Calculated properties

Calculations on WAl4 (space group Cm) with DFT-r2SCAN yield an a-axis lattice constant of 5.238 Å, a length of lattice vector b of 17.673 Å, a unit-cell parameter c of 5.196 Å and a β of 99.78 degrees.
With revPBE, we obtain for chalcostibite CuSbS2 (space group Pnma) (remark: the highest of several in any direction) a zone-centre longitudinal optic mode frequency of 318 cm^-1.
Calculations on zinc bromide (space group I41/acd) with HSE06+D3 yield a calculated energy band gap of 4.5 eV.
Calculations on rhombohedral bismuth triiodide with HSEsol yield a formation enthalpy of -0.5 eV/atom. When it is measured, the formation enthalpy is -150 kJ/mol (298 K).